formula	symmetry	method	enthalpy of formation [eV per atom]
Ta$_2$Nb$_2$Pt	Cm	PET-OMat-S (machine-learned potential)	-0.21
ZrV2Al2	P4/mbm	r2SCAN+SOC	-0.17